DFT results

bare Ti(0001), N atom (in C6H12NSi2; bonded to 2 Si, and to 3 Ti of the surface) of reacted SiMe3(NHSiMe3) (split into C6H12NSi2 (on Ti) and 7 × H (on Ti)), coverage 0.84 per nm²; r²SCAN+rVV10 (remark: other products may be lower); d_min(N–Si) 1.78 Å; longest N-Si bond distance 1.79 Å; shortest adsorbate–surface N–Ti distance 2.13 Å; length of the longest bond from nitrogen to surface titanium 2.27 Å; Δz above the uppermost heavy atom of the adsorbate-free surface 1.7 Å
HfZrO4 (hafnium zirconate) [Pc], defect pair of an Al substitutional on Zr and a Ga substitutional on Hf, polar orthorhombic phase, Hf and Zr in alternate (001) planes, charge -1, spin 1/2, about C1 symmetry, nucleus: O with 1 Zr at 2.02 Å and 2 Hf at 2.02 to 2.11 Å, 2.82 Å from the atom with the most spin; PBEsol on HSE06 geometries (remark: this charge is never the stable one); ¹⁷O isotropic hyperfine coupling constant -1.49 MHz; anisotropic part b of the ¹⁷O hyperfine interaction (A∥ = a_iso + 2b) -3.60 MHz; ¹⁷O quadrupole coupling constant -0.97 MHz; Voronoi atomic spin population ρ 0.021 electrons